{"compound": "Ga₄NPAs₂", "space_group": "Aem2", "method": "PET-OMAD-S+D3(BJ) (machine-learned potential)", "relative energy vs. I4̄ ordering [meV/atom]": 0.008}
{"compound": "ZnGa₂S₄ (zinc thiogallate)", "space_group": "P1", "method": "GGA-PBEsol", "relative energy vs. I4̄ ordering [meV/atom]": 17.14}
{"compound": "ZnGa2Te4", "space_group": "Ama2", "method": "GGA-PBE", "relative energy vs. I4̄ ordering [meV/atom]": 13.38}
{"compound": "In₂GaAlN₄", "space_group": "Ama2", "method": "DFT-LDA", "remark": "doubtful: it includes the strain energy of another functional's geometry", "relative energy vs. I4̄ ordering [meV/atom]": 30.57}
{"compound": "NaLiGa₂Te₄", "space_group": "P4̄2₁m", "method": "PW91", "remark": "doubtful: it includes the strain energy of another functional's geometry", "relative energy vs. I4̄ ordering [meV/atom]": 106.4}
{"compound": "Sn₂Ge₅Si", "space_group": "Aem2", "method": "r²SCAN", "remark": "doubtful: it includes the strain energy of another functional's geometry", "relative energy vs. I4̄ ordering [meV/atom]": 7.200}
{"compound": "WZrS₄", "space_group": "C2", "method": "MS2", "remark": "doubtful: it includes the strain energy of another functional's geometry", "relative energy vs. I4̄ ordering [meV/atom]": -77.28}
{"compound": "Ag₂GaAlS₄", "space_group": "Aem2", "method": "GGA-PBE", "relative energy vs. I4̄ ordering [meV/atom]": 59.45}
{"compound": "Be₂SnSiN₄", "space_group": "I4̄2m", "method": "vdW-DF", "remark": "doubtful: it includes the strain energy of another functional's geometry", "relative energy vs. I4̄ ordering [meV/atom]": -21.20}
{"compound": "CaPbHfTiO₆", "space_group": "P4̄2₁m", "method": "SCAN", "remark": "doubtful: it includes the strain energy of another functional's geometry", "relative energy vs. I4̄ ordering [meV/atom]": 1.227}
{"compound": "GaAl₂BN₄", "space_group": "Aem2", "method": "GGA-PBE", "relative energy vs. I4̄ ordering [meV/atom]": 1.191}
{"compound": "HgInGaTe₄", "space_group": "Aem2", "method": "optB88-vdW", "relative energy vs. I4̄ ordering [meV/atom]": 14.89}
{"compound": "HgGa₂S₄ (mercury thiogallate)", "space_group": "Aem2", "method": "HSE", "remark": "doubtful: it includes the strain energy of another functional's geometry", "relative energy vs. I4̄ ordering [meV/atom]": 27.78}
{"compound": "In₂YAlN₄", "space_group": "Ama2", "method": "HSEsol", "remark": "doubtful: it includes the strain energy of another functional's geometry", "relative energy vs. I4̄ ordering [meV/atom]": 15.11}
{"compound": "BaSrZrTiO₆", "space_group": "P4₂/m", "method": "GGA-PBE", "remark": "doubtful: it includes the strain energy of another functional's geometry", "relative energy vs. I4̄ ordering [meV/atom]": -1.898}
{"compound": "Ag₂ZnSiSe₄", "space_group": "C2", "system": "C2 ordering", "method": "WC", "remark": "doubtful: it includes the strain energy of another functional's geometry", "relative energy vs. I4̄ ordering [meV/atom]": 90.12}
{"compound": "LiMnPO₄ (LMP)", "space_group": "P4̄2₁m", "method": "LAK", "remark": "not the ground state; doubtful: it includes the strain energy of another functional's geometry", "relative energy vs. I4̄ ordering [meV/atom]": 37.35}
{"compound": "Ag₂CdGeSe₄", "space_group": "Fmm2", "method": "PBEsol0", "remark": "doubtful: it includes the strain energy of another functional's geometry", "relative energy vs. I4̄ ordering [meV/atom]": 10.39}
{"compound": "CdZnSn₂Sb₄", "space_group": "Ama2", "method": "DFT-LDA", "remark": "doubtful: it includes the strain energy of another functional's geometry", "relative energy vs. I4̄ ordering [meV/atom]": 23.04}
{"compound": "Hg2GeSe4", "space_group": "Ama2", "method": "DFT-LDA", "relative energy vs. I4̄ ordering [meV/atom]": 93.70}
{"compound": "MgGePb₂N₄", "space_group": "Ama2", "method": "DFT-LDA", "remark": "doubtful: it includes the strain energy of another functional's geometry", "relative energy vs. I4̄ ordering [meV/atom]": 24.36}
{"compound": "HgIn2Te4", "space_group": "Aem2", "method": "PET-OMat-S (machine-learned potential)", "relative energy vs. I4̄ ordering [meV/atom]": 8.539}
{"compound": "ZnAl₂Se₄ (zinc aluminum selenide)", "space_group": "Ama2", "method": "GGA-PBE", "relative energy vs. I4̄ ordering [meV/atom]": 19.34}
{"compound": "CdGa₂Se₄ (cadmium gallium selenide)", "space_group": "P1", "method": "GGA-PBEsol", "relative energy vs. I4̄ ordering [meV/atom]": 28.79}